Simulation summary

Compound; Space group; Theory; ρλ along the worst axis [×10⁻¹⁶ Ω m²]; Charge-current spin polarization P_j [%]
WNi5Ir4; P-1; r2SCAN; 14.3; -15